Calculated properties

A neutral In vacancy (site 2 of 2) in Sc2In2GaN5 (space group R3m) (30-atom cell) was studied in PBE (remark: doubtful: the moment doesn't fit the electron count, so bands are partly filled on this k-mesh), where its net spin magnetisation per cell equals 1.974 Bohr magnetons and its largest atomic spin magnetic moment equals 0.518 Bohr magnetons.
Within RPBE, the (0001) face of quartz-type GeO2 (11.4 Å film) is found to have a valence band maximum below the vacuum level of 8.11 eV.
Ni2PSbS2 (space group P2_1) was studied in PBE, where its V/N equals 16.1 Å³ per atom.
Within r2SCAN, BiSbSeTe2 (space group P2/m) is found to have a direction-averaged hole mass mh (harmonic mean) of 0.131 m_0.